First-principles data

reactant complex of the gas-phase reaction Al(CH3CH(CH3)O)(CH3)2 + Si(OH)(OSiH3)3 → Al(OSi(OSiH3)3)(CH3CH(CH3)O)(CH3) + CH4, singlet; second reactant: a molecular model of a lone silanol; surface modeled: silica; ωB97M-V//ωB97X-D3(BJ) (remark: not checked against measurements); relative enthalpy at 298 K (vs. separated reactants): -99.3 kJ/mol
complex of AlClF2 with BCl2F formed when AlF3 and BCl3 exchange ligands in the gas phase, multiplicity = 1; PW6B95-D3(BJ)//ωB97X-D3(BJ) (remark: not checked against measurements); relative enthalpy at 298 K (vs. separated reactants): -113.2 kJ/mol